Compound & Case & Method & Remark & Molecular ΔE$_{ads}$ (negative for binding) [eV] \\
\hline
amorphous HfO2 with 6.7 OH per nm² & diethylzinc adsorbed, 1.19 nm² cell & r2SCAN+rVV10 & not checked against measurements; one patch of a glass that a learned potential made & -1.06 \\